First-principles data

## CSi3 in Pm, neutral silicon vacancy (site 2 of 9), C-rich limit, 24-atom supercell
PBEsol results
ΔEf: 0.4 eV

## Mg3Ni20B6 in Fm-3m, neutral Ni interstitial, 29-atom cell, from the pure elements
PBEsol results
ΔEf: 2.2 eV

## AlAs2In2N in Imm2, neutral interstitial hydrogen atom, 30-atom cell, μi = μi(pure element)
PET-OMAD-S (machine-learned potential) results
ΔEf: -0.5 eV

## InGaZnO4 in R3m, neutral In vacancy, 28-atom cell, from the pure elements
PET-OMat-S (machine-learned potential) results
ΔEf: 8.1 eV

## As2In3P in P3m1, neutral phosphorus vacancy, 24-atom cell, μi = μi(pure element)
SevenNet-l3i5 (machine-learned potential) results
ΔEf: 1.9 eV

## NaLiY2O4 in P21, neutral Na-on-Y antisite (site 2 of 2), 32-atom cell, from the pure elements
SevenNet-l3i5 (machine-learned potential) results
ΔEf: 8.3 eV

## D022 Al3Zr, neutral zirconium vacancy, Al-rich limit, 36-atom supercell
PBE results
ΔEf: 1.0 eV

## C2SbV in R3m, neutral carbon vacancy (4-fold site), 28-atom cell, μi = μi(pure element)
MACE-MPA-0 (machine-learned potential) results
remark: doubtful: it relaxed to a cell whose proportions differ from the given one's by over 8%
ΔEf: -1.7 eV

## rutile CoF2, neutral interstitial lithium atom, F-rich chemical potentials, 24 atoms per supercell, biaxial ε∥ = -1.6% in (001)
PBEsol results
ΔEf: -1.4 eV

## FePtNi6 in P4/mmm, neutral Fe vacancy, 32-atom cell, from the pure elements
LDA results
remark: doubtful: it includes the strain energy of another functional's geometry
ΔEf: 2.6 eV

## Ge2Si5 in Cm, neutral germanium vacancy (site 4 of 4), Si-rich limit, 42-atom supercell
MACE-MPA-0 (machine-learned potential) results
remark: doubtful
ΔEf: 2.7 eV

## C3HfTa2 in P-3m1, neutral hafnium vacancy, 24-atom cell, μi = μi(pure element)
r2SCAN results
ΔEf: 6.1 eV